Simulation summary

monoclinic Sc6O3N2 (C2/m) was studied in DFT-LDA (remark: doubtful: it includes the strain energy of another functional's geometry), where its energy relative to the composition-weighted average of Sc6N5 and Sc6O5 in their C2/m forms equals -66.35 meV per atom.